GaB$_{5}$N$_{5}$P [Cm] by PET-MAD-S 1.6+D3(BJ) (machine-learned potential) => shear modulus (Hill average) 55.37 GPa, Young's modulus (Hill average) 134.8 GPa
Ti$_{3}$ZrO$_{8}$ [P2], -0.8% uniaxial deformation along [001] by r2SCAN => volume 10.7 Å³/atom
NiCoRu$_{2}$ [P2/m] by PBEsol (remark: doubtful) => magnetic moment 0.57 μB/atom
MoSTe [Cm], +1.5% uniaxial deformation along [001] by PBE+D3(BJ) => energy relative to the unstrained cell 1.925 meV/atom, uniaxial stress, positive in tension 2.013 GPa
ScBN2 [P-6m2] by rev-vdW-DF2 => formation energy 0.21 eV/atom
ZnAgIn$_{2}$ [Fm$\bar{3}$m] by PBE => density 7.604 g/cm³, mean distance to the nearest neighbour 3.057 Å, lattice constant a 7.060 Å, mean distance from the In site to its 8 nearest neighbours 3.057 Å
Sn$_{2}$ZnCdO$_{6}$ [R3], -0.5% uniaxial deformation along [11$\bar{2}$0] by r2SCAN => mean transverse strain 0.186 %
ZnCdO$_{2}$ [Pmc2$_{1}$], +2.25% equibiaxial strain in (010), other strain components zero by PET-OMat-S (machine-learned potential) (remark: without LO-TO splitting) => highest zone-center phonon 467 cm-1
Co$_{2}$BaCN [Fmmm], +3% biaxial strain parallel to (001) by PBEsol => longest distance from Ba to its first shell of neighbours 3.300 Å, strain normal to the (001) plane -2.153 %
Al4TeSe2S [P3m1], +0.75% biaxial strain in the (0001) plane by PBE+D3(BJ) => calculated smallest direct gap 1.351 eV
GeBiInSe4 [I-4m2] by PET-OMAD-S (machine-learned potential) (remark: without LO-TO splitting) => highest zone-center phonon 152 cm-1
BiSb$_{3}$S$_{2}$Te$_{4}$ [R3m] by PET-OMat-S+D3(BJ) (machine-learned potential) => shear modulus (Hill average) 14.63 GPa, Young's modulus (Hill average) 38.59 GPa
θ-Ga2Cu [P4/mmm] by PBEsol => bulk modulus 83 GPa
Mg$_{2}$SiGeO$_{6}$ [R3], +1.5% equibiaxial strain in (0001), other strain components zero by LDA (remark: without LO-TO splitting) => highest zone-center phonon 721 cm-1
Cd$_{3}$S$_{2}$Se [C2] by PBE+D3 => volume 23.4 Å³/atom
CuCrSbO4 [Imma] by r2SCAN => largest spin moment on one atom 2.830 μB